Simulation summary

We ran r2SCAN, with independent particles on Au$_5$Ir$_2$Ba$_{12}$ (C2/m) and found that its k$_{film}$(365 nm) is 1.42 and its refractive index n of the film at 365 nm is 1.61.

When delta-ULu$_6$O$_{12}$ is calculated with Boltzmann equation in r2SCAN, the off-diagonal share of the lattice thermal conductivity at 300 K from r2SCAN Boltzmann transport is 8.65 %, the ratio of the largest to the smallest principal lattice thermal conductivity at 300 K calculated with r2SCAN is 1.37, the lattice thermal conductivity along the least conductive direction at 300 K (r2SCAN) is 4.58 W/(m·K) and the r2SCAN average phonon linewidth-to-frequency ratio at 300 K is 2.1 %.